First-principles data

When a Si dangling bond (backed by three O) near the interface of SiO2 on Si(001) (model 2) (2.6 Å into the amorphous SiO2 from interface 1, total charge 0, reaction: Si• + HF → Si-F + H) is calculated with HSE06 + transition-state theory with a kT/h prefactor (remark: one path at one site in one model; the released atom ends up bonded, not free; may include a change elsewhere in the stack; the reactants have a lower arrangement; not checked against measurements), the log10 of the zero-point-corrected forward rate per second (at 125 °C) is 8.9 and the log10 of the zero-point-corrected forward rate per second (at 400 °C) is 10.8. We ran HSE06 + transition-state theory with a kT/h prefactor on an O vacancy near the interface of HfO2/SiO2 on Si(001) (0.3 Å into the Si from interface 1, the upper (001) face of Si against SiO2, total charge 0, reaction: Si-Si + NH3 → Si-NH2 + H-Si) (remark: one path at one site in one model; not checked against measurements) and found that its log10 of the zero-point-corrected forward rate per second (at 125 °C) is -33.7, its log10 of the zero-point-corrected forward rate per second (at 400 °C) is -14.4, its log10 of the zero-point-corrected reverse rate per second (at 125 °C) is -3.3 and its log10 of the zero-point-corrected reverse rate per second (at 400 °C) is 3.6. We ran HISS + transition-state theory with a kT/h prefactor on an Al DB with three N back bonds near the Si3N4/Al0.25Ga0.75N interfaces on the polar faces (0.7 Å into the Al0.25Ga0.75N from interface 1, the metal face, (0001), of Al0.25Ga0.75N against Si3N4, total charge 0, reaction: among the atoms of Al-H + HF, a step that breaks Al-H and N-H and forms H-H) (remark: one path at one site in one model; a more direct path may be much lower; not checked against measurements) and found that its log10 of the zero-point-corrected forward rate per second (at 125 °C) is 8.8, its log10 of the zero-point-corrected forward rate per second (at 400 °C) is 10.7, its log10 of the zero-point-corrected reverse rate per second (at 125 °C) is 5.5 and its log10 of the zero-point-corrected reverse rate per second (at 400 °C) is 8.7. When a Ge dangling bond (backed by three O) near the interface of GeO2 on Ge(001) (3.7 Å into the amorphous GeO2 from interface 2, total charge 0, reaction: Ge• + H2 → Ge-H + H) is calculated with r2SCAN + transition-state theory with a kT/h prefactor (remark: one path at one site in one model; not checked against measurements), the log10 of the zero-point-corrected forward rate per second (at 125 °C) is -1.2 and the log10 of the zero-point-corrected forward rate per second (at 400 °C) is 4.8. We ran RPBE + transition-state theory with a kT/h prefactor on an O dangling bond (backed by one Si) near the interface of SiO2 on the polar faces of 4H-SiC (3.3 Å into the amorphous SiO2 from interface 1, the Si face, (0001), of 4H-SiC against SiO2, total charge 0, reaction: O-H → bare O + H in a nearby bond) (remark: one path at one site in one model; the bonds that change differ from those named; not checked against measurements) and found that its log10 of the zero-point-corrected forward rate per second (at 125 °C) is -15.6, its log10 of the zero-point-corrected forward rate per second (at 400 °C) is -3.7, its log10 of the zero-point-corrected reverse rate per second (at 125 °C) is 4.9 and its log10 of the zero-point-corrected reverse rate per second (at 400 °C) is 8.4. When an N dangling bond (backed by two Si) near the interface of Si2N2O on Si(001) (0.9 Å into the amorphous Si2N2O from interface 1, total charge 0, reaction: N-H → bare N + H in a nearby bond) is calculated with r2SCAN + transition-state theory with a kT/h prefactor (remark: one path at one site in one model; the bonds that change differ from those named; not checked against measurements), the log10 of the zero-point-corrected forward rate per second (at 125 °C) is -16.1, the log10 of the zero-point-corrected forward rate per second (at 400 °C) is -4.0, the log10 of the zero-point-corrected reverse rate per second (at 125 °C) is -10.3 and the log10 of the zero-point-corrected reverse rate per second (at 400 °C) is -0.6. When a Si dangling bond (backed by three Si, a centre of the Pb family) near the interface of Si4O5N2/Si(001) (0.9 Å into the Si from interface 1, total charge 0, reaction: Si-H → bare Si + H on a nearby anion) is calculated with HISS + transition-state theory with a kT/h prefactor (remark: one path at one site in one model; the bonds that change differ from those named; the same calculation in HSE06 missed its lab check), the log10 of the zero-point-corrected forward rate per second (at 125 °C) is -14.0, the log10 of the zero-point-corrected forward rate per second (at 400 °C) is -2.8, the log10 of the zero-point-corrected reverse rate per second (at 125 °C) is 1.6 and the log10 of the zero-point-corrected reverse rate per second (at 400 °C) is 6.5. We ran r2SCAN+rVV10 + transition-state theory with a kT/h prefactor on V_O near the a-Al2O3/bixbyite-In2O3(001) interface (2.5 Å into the bixbyite In2O3 from interface 2, total charge 0, reaction: the O vacancy + H2 → 2 H on its cations) (remark: one path at one site in one model; not checked against measurements) and found that its log10 of the zero-point-corrected forward rate per second (at 125 °C) is 10.4, its log10 of the zero-point-corrected forward rate per second (at 400 °C) is 11.7, its log10 of the zero-point-corrected reverse rate per second (at 125 °C) is -2.2 and its log10 of the zero-point-corrected reverse rate per second (at 400 °C) is 4.2. We ran r2SCAN+rVV10 + transition-state theory with a kT/h prefactor on a regular Hf-O bond near the interface of monoclinic HfO2(001) on amorphous SiO2 (0.3 Å into the monoclinic HfO2 from interface 1, total charge 0, reaction: Hf-O + H2O → Hf-OH + H-O) (remark: one path at one site in one model; not checked against measurements) and found that its log10 of the zero-point-corrected forward rate per second (at 125 °C) is -4.0, its log10 of the zero-point-corrected forward rate per second (at 400 °C) is 3.2, its log10 of the zero-point-corrected reverse rate per second (at 125 °C) is 3.6 and its log10 of the zero-point-corrected reverse rate per second (at 400 °C) is 7.7. We ran HSE06 + transition-state theory with a kT/h prefactor on vacant O site near the boundary between non-crystalline Al2O3 and non-crystalline In3GaZn2O8 (6.7 Å into the amorphous In3GaZn2O8 from interface 2, total charge +2, reaction: H in the O vacancy + H on a nearby anion → the vacancy + H2) (remark: one path at one site in one model; an end point may not be fully relaxed; not checked against measurements) and found that its log10 of the zero-point-corrected forward rate per second (at 125 °C) is 9.5 and its log10 of the zero-point-corrected forward rate per second (at 400 °C) is 11.1. When vacant O site near the boundary between non-crystalline SiO2 and non-crystalline InGaZnO4 (3.1 Å into the amorphous InGaZnO4 from interface 2, total charge +2, reaction: H in the O vacancy + H on a nearby anion → the vacancy + H2) is calculated with HISS + transition-state theory with a kT/h prefactor (remark: one path at one site in one model; the H2 is bound to the site; the reactants have a lower arrangement; not checked against measurements), the log10 of the zero-point-corrected forward rate per second (at 125 °C) is -1.0 and the log10 of the zero-point-corrected forward rate per second (at 400 °C) is 4.9. We ran r2SCAN + transition-state theory with a kT/h prefactor on a dangling bond of N3≡Ga• type near the SiO2 interface with both polar faces of Al0.25Ga0.75N (0.6 Å into the Al0.25Ga0.75N from interface 1, the metal face, (0001), of Al0.25Ga0.75N against SiO2, total charge 0, reaction: Ga• + H2O → Ga-OH + H) (remark: one path at one site in one model; the released atom ends up bonded, not free; may include a change elsewhere in the stack; the reactants have a lower arrangement; not checked against measurements) and found that its log10 of the zero-point-corrected forward rate per second (at 125 °C) is -4.3 and its log10 of the zero-point-corrected forward rate per second (at 400 °C) is 2.9.